First-principles data

The (001) face of potassium iododichloride (C2/c, #15) (4.3 Å film) was studied in sX-LDA, where its ionization energy equals 6.97 eV.
Within r²SCAN, the (11-20) face of SrMg5P4 (P-3m1, #164) (8.4 Å film) is found to have an ionization energy of 4.47 eV.
The (010) face of Ag2HgGeSe3Te (Cm, #8) (4.2 Å film) was studied in r²SCAN, where its ionization energy equals 5.81 eV.
Within vdW-DF, the (110) face of mercury difluoride (Fm-3m, #225) (3.9 Å film) is found to have an ionization energy of 7.84 eV.
Within HSE06, the (001) surface of LaCrS3 (Pnma) (19.4 Å film) is found to have an ionization energy of 4.99 eV.
Within HSE12s, the (110) face of Cs2ThH2S4 (P-1, #2) (9.8 Å film) is found to have an ionization energy of 5.30 eV.
The (010) face of Pb3TeO4I2 (Amm2, #38) (5.7 Å film) was studied in PBEsol, where its ionization energy equals 6.29 eV.
Within r2SCAN+D3(BJ), a sheet of Re2SeTe3 (P-1) (1 layer) is found to have an ionization energy of 4.92 eV.
Within HSE06, the (110) surface of BiNbO4 (Cmc21) (7.6 Å film) (remark: doubtful) is found to have an ionization energy of 7.60 eV.
The (100) surface of Zn3SSe2 (I-4m2) (7.8 Å film) was studied in PBEsol, where its ionization energy equals 5.75 eV.
Within r²SCAN, the (100) face of SrAu2SiSe4 (I222, #23) (9.8 Å film) is found to have an ionization energy of 5.38 eV.
Within BEEF-vdW, a (11-20) film of Ga3AlPSb3 (about 8 Å thick (on the ordered crystal's own axes), with Bi for the outermost Sb) is found to have an ionization energy of 4.71 eV.
The (010) surface of AgGaTe2 (P21/c) (12.2 Å film) was studied in LDA, where its ionization energy equals 5.36 eV.
The (010) face of InGa2P2Sb (Imm2, #44) (8.2 Å film) was studied in HLE16, where its ionization energy equals 5.59 eV.
The (11-20) face of Mg2CdHgSe4 (P3m1, #156) (10.7 Å film) was studied in LDA, where its ionization energy equals 5.86 eV.
Within SOGGA, the (110) face of Tl2Cu2SnSe4 (Fmm2, #42) (16.0 Å film) is found to have an ionization energy of 5.10 eV.